Calculated properties

Within rev-vdW-DF2, SiIN(CH₃)₂(ads) → N(CH₃)₂(ads) + SiI(ads) on Si-terminated t-WSi₂(112) is found to have a N-Si distance in the transition state (breaking bond) of 2.47 Å, a magnitude of the transition state's imaginary frequency (rigid slab) of 28 cm-1, a net Bader charge on the adsorbate in the transition state of -0.74 e and a zero-point correction to the forward barrier of -0.04 eV. the surface reaction SiN(CH₃)₂(ads) + H(ads) → HN(CH₃)₂(ads) + Si(ads) on Ni-terminated δ-Ni₂Si(100) (lattice parameters b < a < c) was studied in rev-vdW-DF2, where its N-Si distance in the transition state (breaking bond) equals 2.00 Å, its N-H distance in the transition state (forming bond) equals 1.39 Å, its magnitude of the transition state's imaginary frequency (rigid slab) equals 1066 cm-1, its net Bader charge on the adsorbate in the transition state equals 0.28 e and its zero-point correction to the forward barrier equals -0.02 eV. SiH₂N(CH₃)₂ dissociation into N(CH₃)₂ and SiH₂ on the Si-terminated (011) surface of PtSi (lattice axes b < a < c) was studied in rev-vdW-DF2, where its N-Si distance in the transition state (breaking bond) equals 2.56 Å, its magnitude of the transition state's imaginary frequency (rigid slab) equals 182 cm-1, its net Bader charge on the adsorbate in the transition state equals -0.05 e and its zero-point correction to the forward barrier equals -0.07 eV. Within rev-vdW-DF2, the reaction SiF3N(CH3)2* → N(CH3)2* + SiF3* on Si-terminated NiSi2(111) is found to have a N-Si distance in the transition state (breaking bond) of 1.94 Å, a magnitude of the transition state's imaginary frequency (rigid slab) of 72 cm-1, a net Bader charge on the adsorbate in the transition state of -0.43 e and a zero-point correction to the forward barrier of 0.01 eV.